{"formula": "C14 CaMg₂", "case": "geometry optimized at the r²SCAN level", "xc": "r2SCAN + Boltzmann transport with a constant mean free path", "remark": "this method missed its lab check; the bands' parts of the mean Hall coefficient nearly cancel, so unequal scattering could change even its sign", "Hall carrier density at 295 K from the absolute value of the average Hall coefficient [×10²² cm⁻³]": 2.01, "Hall mobility μ_H at 295 K per nanometer of mean free path [cm² V⁻¹ s⁻¹]": 1.84}
{"formula": "L10 PtZn", "case": "geometry optimized at the r²SCAN level", "xc": "r2SCAN + Boltzmann transport with a constant mean free path", "remark": "this method missed its lab check", "Hall carrier density at 295 K from the absolute value of the average Hall coefficient [×10²² cm⁻³]": 5.35, "Hall mobility μ_H at 295 K per nanometer of mean free path [cm² V⁻¹ s⁻¹]": 1.09}
{"formula": "orthorhombic Ca₂MgPt₂", "sg": "Immm", "case": "r2SCAN-relaxed structure, a < b < c", "xc": "LAK + Boltzmann transport with a constant mean free path", "remark": "the same calculation in r2SCAN missed its lab check", "Hall carrier density at 295 K from the absolute value of the average Hall coefficient [×10²² cm⁻³]": 7.75, "Hall mobility μ_H at 295 K per nanometer of mean free path [cm² V⁻¹ s⁻¹]": 0.547}
{"formula": "orthorhombic Nb₃B₄", "sg": "Immm", "case": "r2SCAN-relaxed structure, a < b < c", "xc": "r2SCAN with spin–orbit coupling + Boltzmann transport with a constant mean free path", "remark": "the same calculation in r2SCAN missed its lab check", "Hall carrier density at 295 K from the absolute value of the average Hall coefficient [×10²² cm⁻³]": 4.81, "Hall mobility μ_H at 295 K per nanometer of mean free path [cm² V⁻¹ s⁻¹]": 1.22}
{"formula": "half-Heusler LiInSn", "sg": "F-43m", "case": "r2SCAN structure", "xc": "LAK + Boltzmann transport with a constant mean free path", "remark": "the same calculation in r2SCAN missed its lab check; its Fermi surface is small, so slight doping could change this greatly", "Hall carrier density at 295 K from the absolute value of the average Hall coefficient [×10²² cm⁻³]": 0.0328, "Hall mobility μ_H at 295 K per nanometer of mean free path [cm² V⁻¹ s⁻¹]": 3.12}
{"formula": "LuNiSn4", "sg": "Cmmm", "case": "r2SCAN structure, axes a < c < b", "xc": "HSE06 + Boltzmann transport with a constant mean free path", "remark": "the same calculation in r2SCAN missed its lab check; so anisotropic that a polycrystal's value can lie far from the mean", "Hall carrier density at 295 K from the absolute value of the average Hall coefficient [×10²² cm⁻³]": 4.14, "Hall mobility μ_H at 295 K per nanometer of mean free path [cm² V⁻¹ s⁻¹]": 0.772}
{"formula": "orthorhombic Pt₅Ga₃", "sg": "Cmmm", "case": "r²SCAN meta-GGA geometry, axes labelled b, a, c from longest to shortest", "xc": "HSE06 + Boltzmann transport with a constant mean free path", "remark": "the same calculation in r2SCAN missed its lab check; the lattice has imaginary phonons at 295 K in one or more functionals; so anisotropic that a polycrystal's value can lie far from the mean", "Hall carrier density at 295 K from the absolute value of the average Hall coefficient [×10²² cm⁻³]": 2.24, "Hall mobility μ_H at 295 K per nanometer of mean free path [cm² V⁻¹ s⁻¹]": 1.91}
{"formula": "tetragonal BaPd₂P₄", "sg": "I4/mmm", "case": "geometry optimized at the r²SCAN level", "xc": "r2SCAN with spin–orbit coupling + Boltzmann transport with a constant mean free path", "remark": "the same calculation in r2SCAN missed its lab check", "Hall carrier density at 295 K from the absolute value of the average Hall coefficient [×10²² cm⁻³]": 0.442, "Hall mobility μ_H at 295 K per nanometer of mean free path [cm² V⁻¹ s⁻¹]": 4.53}
{"formula": "orthorhombic Ca₄Ni₄Ge₃", "sg": "Cmcm", "case": "r2SCAN-relaxed structure, a < b < c", "xc": "LAK + Boltzmann transport with a constant mean free path", "remark": "the same calculation in r2SCAN missed its lab check; so anisotropic that a polycrystal's value can lie far from the mean", "Hall carrier density at 295 K from the absolute value of the average Hall coefficient [×10²² cm⁻³]": 0.923, "Hall mobility μ_H at 295 K per nanometer of mean free path [cm² V⁻¹ s⁻¹]": 3.17}
{"formula": "BaPtGe3", "sg": "I4mm", "case": "r2SCAN structure", "xc": "PBEsol + Boltzmann transport with a constant mean free path", "remark": "the same calculation in r2SCAN missed its lab check", "Hall carrier density at 295 K from the absolute value of the average Hall coefficient [×10²² cm⁻³]": 4.03, "Hall mobility μ_H at 295 K per nanometer of mean free path [cm² V⁻¹ s⁻¹]": 0.857}
{"formula": "NiAs-type IrSn", "case": "geometry optimized at the r²SCAN level", "xc": "HSE06 + Boltzmann transport with a constant mean free path", "remark": "the same calculation in r2SCAN missed its lab check", "Hall carrier density at 295 K from the absolute value of the average Hall coefficient [×10²² cm⁻³]": 9.94, "Hall mobility μ_H at 295 K per nanometer of mean free path [cm² V⁻¹ s⁻¹]": 0.552}
{"formula": "Lu4NiGa12", "sg": "Im-3m", "case": "r2SCAN structure", "xc": "HSE06 + Boltzmann transport with a constant mean free path", "remark": "the same calculation in r2SCAN missed its lab check; the mean Hall coefficient's sign depends on the scattering that is assumed", "Hall carrier density at 295 K from the absolute value of the average Hall coefficient [×10²² cm⁻³]": 13.4, "Hall mobility μ_H at 295 K per nanometer of mean free path [cm² V⁻¹ s⁻¹]": 0.142}
{"formula": "rhombohedral La₂Ir₇", "sg": "R3̄m", "case": "geometry optimized at the r²SCAN level", "xc": "HSE06 + Boltzmann transport with a constant mean free path", "remark": "the same calculation in r2SCAN missed its lab check", "Hall carrier density at 295 K from the absolute value of the average Hall coefficient [×10²² cm⁻³]": 3.17, "Hall mobility μ_H at 295 K per nanometer of mean free path [cm² V⁻¹ s⁻¹]": 1.19}
{"formula": "cubic LiIrAl₂", "sg": "Fm3̄m", "case": "geometry optimized at the r²SCAN level", "xc": "HSE06 + Boltzmann transport with a constant mean free path", "remark": "the same calculation in r2SCAN missed its lab check", "Hall carrier density at 295 K from the absolute value of the average Hall coefficient [×10²² cm⁻³]": 12.9, "Hall mobility μ_H at 295 K per nanometer of mean free path [cm² V⁻¹ s⁻¹]": 0.571}
{"formula": "D022 NbPd3", "sg": "I4/mmm", "case": "r2SCAN structure", "xc": "LAK + Boltzmann transport with a constant mean free path", "remark": "the same calculation in r2SCAN missed its lab check", "Hall carrier density at 295 K from the absolute value of the average Hall coefficient [×10²² cm⁻³]": 11.4, "Hall mobility μ_H at 295 K per nanometer of mean free path [cm² V⁻¹ s⁻¹]": 0.410}
{"formula": "LiSrGe2", "sg": "Pnma", "case": "r2SCAN structure, axes b < a < c", "xc": "PBEsol + Boltzmann transport with a constant mean free path", "remark": "the same calculation in r2SCAN missed its lab check; so anisotropic that a polycrystal's value can lie far from the mean", "Hall carrier density at 295 K from the absolute value of the average Hall coefficient [×10²² cm⁻³]": 1.05, "Hall mobility μ_H at 295 K per nanometer of mean free path [cm² V⁻¹ s⁻¹]": 1.93}